Calculated properties

r2SCAN gives TiNb(PO4)3 [R3c] a square root of the per-axis mean-square displacement (MSD) of Ti at 298 K of 0.070 Å, a square root of the per-axis mean-square displacement (MSD) of Nb at 298 K of 0.065 Å, a square root of the per-axis mean-square displacement (MSD) of P at 298 K of 0.074 Å and a square root of the per-axis mean-square displacement (MSD) of O at 298 K of 0.121 Å. r2SCAN+U predicts that tavorite LiFe(SO4)F [P-1] has a magnetic moment of 0.00 μB per atom. r2SCAN predicts that Ta$_{4}$Ir$_{5}$Sb$_{5}$ [I$\bar{4}$] (calculated at 300 K) has a frequency below which phonons contribute 50% of κ$_{L}$ in 100 nm grains of 68 1/cm and a frequency below which phonons contribute 90% of κ$_{L}$ in 100 nm grains of 142 1/cm. r2SCAN+U predicts that monoclinic lanthanum nickel manganese oxide (calculated at 600 K) has a frequency below which phonons contribute 50% of κ$_{L}$ in 100 nm grains of 69 1/cm and a frequency below which phonons contribute 90% of κ$_{L}$ in 100 nm grains of 312 1/cm. r2SCAN+U predicts that rhodonite (manganese(II) metasilicate) (calculated at 600 K) has a phonon frequency below which 50% of the heat is carried of 58 1/cm and a phonon frequency below which 90% of the heat is carried of 478 1/cm. r2SCAN+rVV10 predicts that BiIn$_{2}$Se$_{4}$ [P4/nnc] (calculated at 600 K) has a κ$_{L}$ ∥ a (within one 100 nm grain) of 0.59 W m-1 K-1, a lattice thermal conductivity along the b axis within a single 100 nm grain of 0.59 W m-1 K-1 and a lattice thermal conductivity along the c axis within a single 100 nm grain of 1.1 W m-1 K-1. r2SCAN+U gives Ba3NiSb2O9 [P63/mmc] a root mean square atomic displacement (O, ∥ c, 298 K) of 0.097 Å and a square root of the mean-square displacement (MSD) of O along an axis normal to c at 298 K of 0.098 Å. r2SCAN predicts that hexagonal gallium sesquisulfide [P6$_{1}$] (calculated at 300 K) has a phonon thermal conductivity (κ$_{ph}$) of 6.4 W m-1 K-1, a κ$_{lat}$ without phonon-isotope scattering of 6.5 W m-1 K-1, a lattice thermal conductivity of a polycrystal with 100 nm grains of 3.0 W m-1 K-1, a lattice component of thermal diffusivity of 3.8 mm²/s, a volumetric specific heat at constant volume of 1.67 MJ/(m³ K) and an anharmonic phonon line width in % of frequency (heat-capacity-weighted average) of 1.0.